DFT results

Fr2MoOCl5 (I4mm) by r2SCAN+U+rVV10 => magnetic moment 0.00 μB/atom
Cu2InF6 (C2/m) by r2SCAN meta-GGA => magnetic moment 0.11 μB/atom
BaZnNiF7 (P21/c) by r2SCAN+U => magnetic moment 0.10 μB/atom
CuMg14NiO16 (P4/mmm) by r2SCAN+U => magnetic moment 0.00 μB/atom
La2PdO5 (I4/m) by r2SCAN meta-GGA => magnetic moment 0.25 μB/atom
Fe3Al2Ge (P63/mmc) by r2SCAN meta-GGA => magnetic moment 0.00 μB/atom
PbCuF4 (I4/mcm) by r2SCAN meta-GGA => magnetic moment 0.00 μB/atom
Cs2AgGdBr6 (Fm-3m) by r2SCAN+rVV10 => magnetic moment 0.70 μB/atom
CrP2O7 (C2/c) by r2SCAN+U => magnetic moment 0.20 μB/atom
Pb2Cu(PO4)2 (C2/m) by r2SCAN meta-GGA => magnetic moment 0.00 μB/atom
Zr3Zn3Ga2 (Cmcm) by r2SCAN meta-GGA => magnetic moment 0.07 μB/atom
Ni6SnTeSe (I4mm) by r2SCAN meta-GGA => magnetic moment 0.03 μB/atom